First-principles data

Calculations on TaCoAl₅ (space group P4/mmm, no. 123) with optB88-vdW yield a volume of 16 Å³ per atom. Calculations on Zn7S2Se2Te3 (space group R3m) with r2SCAN yield a lowest optical phonon at the zone centre (negative if imaginary) of 26.50 cm⁻¹.